First-principles data

Q: What does r²SCAN give for GaAlAsSb (P3m1) (-3.6% biaxial strain in the (0001) plane, other dimensions held)?
A: The elastic strain energy is 37.16 meV/atom and the average in-plane normal stress (+ tensile, − compressive) is -6.872 GPa.

In the lab, SnO2 (cassiterite (rutile), P42/mnm) shows a size of the birefringence of 0.097 (at 589 nm). In the lab, SnO2 (rutile, P42/mnm) shows an electronic permittivity of 4 and a refractive index of 2 (approximate).
Q: What does r²SCAN give for SnO2 (I-4)?
A: The lowest zone-centre optic mode frequency (negative when imaginary) is 32.26 1/cm, the ε∞ (isotropic average) is 2.665, the static refractive index n(0) averaged over directions is 1.632 and the Δn (ne − no) is 0.028.

Task: estimate the r²SCAN result for stannite CdCu2SiTe4 (I-42m, no. 121) (+2% isotropic strain within the (110) plane).
Answer: lowest zone-centre optic mode frequency (negative when imaginary) 45.89 1/cm

Task: estimate the PBEsol+D3(BJ) result for MgIn2Te4 (P-42m).
Answer: theoretical lowest direct band-gap energy E_dir 0.798 eV

Q: What does r²SCAN give for NiCoLa2O6 (R-3, no. 148) (remark: without LO-TO splitting)?
A: The highest-frequency Γ mode without LO–TO splitting is 576 1/cm.

Q: What does HSE give for Ru2Mo (P-6m2, no. 187)?
A: The density of states within about 0.2 eV of the Fermi energy is 0.715 states/eV per atom.

Q: What does vdW-DF-cx give for Ni3Hf5 (P4/mmm, no. 123)?
A: The density of states within about 0.2 eV of the Fermi energy is 0.913 states/eV per atom.

Task: estimate the SCAN+rVV10 result for MgNaSbO4 (I-4, no. 82) (under an applied pressure of 20 GPa).
Answer: mean atomic volume 11.0 Å^3/atom

Q: What does SevenNet-0+D3(BJ) (machine-learned potential) give for LuYPSbO8 (I-4m2, no. 119)?
A: The mean atomic volume is 13.1 Å^3/atom.

Q: What does r2SCAN+SOC give for AlIr (Pm, no. 6)?
A: The mean atomic volume is 14.2 Å^3/atom.

Task: estimate the PET-OMat-S (machine-learned potential) result for Pt2PdRh3La3Ca3 (C2, no. 5).
Answer: Hill shear modulus 24.85 GPa, E_VRH 66.09 GPa, maximum zone-centre vibrational frequency of the computational cell 186.8 1/cm, excess enthalpy over a mechanical mixture of Amm2 CaLaRhPt and Amm2 CaLaRhPd -1.450 meV/atom, Hill-averaged Poisson ratio 0.330 and longitudinal wave speed cL in a polycrystal 3.538 km/s

Task: estimate the GGA-PBEsol result for PtTiSc2N (P4/mmm, no. 123).
Answer: bulk modulus B0 161 GPa

Q: What does HSE give for GaCaH5 (F-43m, no. 216)?
A: The theoretical lowest direct band-gap energy E_dir is 3.766 eV.

Q: What does r²SCAN give for LuLaO3 (Pnma, no. 62) (uniaxial strain ∥ [100]: -1%)?
A: The lattice constant a is 5.949 angstrom, the b-axis lattice constant is 8.398 angstrom, the cell length c is 5.837 angstrom, the density is 8.243 g/cc, the mean nearest-neighbor separation is 2.237 angstrom and the shortest center-to-vertex distance in the O coordination polyhedron is 2.193 angstrom.

Q: What does Stillinger-Weber (force field) give for Hg5S4Te (I-4, no. 82) (remark: without LO-TO splitting)?
A: The highest-frequency Γ mode without LO–TO splitting is 344 1/cm.

Q: What does r²SCAN give for SrCa2I6 (P-62m, no. 189)?
A: The theoretical energy band gap is 3.58 eV.